First-principles data

compound	symmetry	case	theory	result
monoclinic Ga2S3	No. 9	-	HSEsol	magnetic moment 0.00 μB per atom
Ca3Pd12Ag	Pmmm	-	r²SCAN	enthalpy of formation -0.39 eV per atom
tetragonal LaPrHo2Sb2Se2	No. 139	-	r²SCAN	G 40 GPa; Young's modulus 102 GPa
Ba2In2Bi3	C2/m	-	r2SCAN+rVV10	enthalpy of formation -0.70 eV per atom
MoZnGa2Al12Sb16	I-42m	-	r2SCAN+rVV10	ρ 4.59 g/cm³; energy relative to competing phases 85 meV atom⁻¹; cohesive energy E_c 3.35 eV per atom
monoclinic Zn24Se6S17	No. 6	-	HSE	computed band-gap energy 2.76 eV
Sr16ThHf15O48	P-1	-	r2SCAN0	enthalpy of formation -3.68 eV per atom
Pr2PdSn6	Cmmm	(111) surface	r²SCAN	surface energy σ 0.87 J/m2
tetragonal cesium scandium carbide CsSc19C14	No. 87	-	r²SCAN	G 68 GPa; Young's modulus 169 GPa
Ag2HfO3	C2/m	-	r2SCANh	magnetic moment 0.00 μB per atom
rhombohedral Li2BaMg2SiTe2	No. 166	-	DD-r2SCANH with spin-orbit coupling	E_g^dir − E_g (DD-r2SCANH) 0.74 eV
Pb5Cd3S8	R-3m	-	r2SCAN+rVV10	magnetic moment 0.00 μB per atom